Calculated properties

## GeSe, isolated sheet, +2.4% uniaxial strain along the shortest lattice vector, other dimensions fixed
WC results
hole mass (harmonic mean over directions): 0.147 m_e

## ZrNbPb$_2$O$_6$ (space group P4/mmm), (001) in-plane biaxial strain of +1%
DFT (PBE) results
density of states within about 0.2 eV of the Fermi level: 0.378 states/eV per atom
energy relative to the unstrained cell: 2.833 meV/atom
mean in-plane stress, positive in tension: 2.929 GPa

## Zr$_2$CO (space group Imma)
DFT-LDA results
density of states within about 0.4 eV of the Fermi level: 0.305 states/eV per atom
energy relative to the R-3m order: 36.88 meV/atom

## Mn$_3$Er$_2$Sb$_3$O$_{14}$ (space group C2/m)
PBE+U results
lattice constant a: 12.29 Å
lattice constant b: 7.327 Å
lattice constant c: 7.254 Å
β of the conventional cell: 123.8 °